First-principles data

| crystal | case | functional | remark | result |
|---|---|---|---|---|
| gaseous SnCl3(NEtMe) | name: trichloro(ethylmethylamido)tin | ωB97X-D3(BJ) | - | smallest tin–chlorine internuclear separation (central atom to ligand) 2.289 Å; longest Sn–Cl distance from the central atom to a ligand 2.303 Å; interatomic distance d(Sn-N) 1.986 Å; θ_min(Cl–Sn–Cl) 106 °; largest angle subtended at Sn by two Cl atoms 107 °; minimum Cl-Sn-N angle 109 ° |
| a-SiO2/1L-MoS2 heterostructure | O atom (bonded to 1 S at 1.57 Å and 1 Si at 1.69 Å with an angle of 148°; 0.0 Å from the defect's centre; 0.3 Å into the amorphous SiO2 from the interface) at an O dangling bond (backed by one Si) (charge +1; 0.3 Å into the amorphous SiO2 from the interface) in a stack | r2SCAN ΔSCF on HSE06+D3(BJ) geometries | atoms' shifts narrowly missed their lab check; one small model of the interface; atoms move off their sites | O 1s core-level shift with respect to the mean binding energy in the interior of a-SiO2 without the defect 0.73 eV |
| second intermediate in the aqueous cleavage of the Si-O bond of SiF3-OGe(OH)3 (a cluster model of SiGe's oxide) by F⁻ | 3 further explicit waters, etchant at 1 mol/L, associative path; at this point: adduct | ωB97M-V/SMD//B3LYP-D4 | - | Wiberg index of the scissile Si–O bond to the leaving group 0.56; IAO partial charge of the central Si 1.98 e; IAO charge on the leaving O -0.97 e |
| the aqueous cleavage of the B-O bond of B(OH)2-OSi(OH)3 (a cluster model of borosilicate glass) by H3PO4 | 2 further explicit waters, etchant at 1 mol/L, associative path | PBE0-D3(BJ)/SMD//B3LYP-D4 | this method missed its lab check; the change with temperature is unreliable | log10(k_Eyring/s⁻¹) per bond at 80 °C with 1 mol/L etchant 3.4; log10(k_Eyring/s⁻¹) per bond at 160 °C with 1 mol/L etchant 3.2 |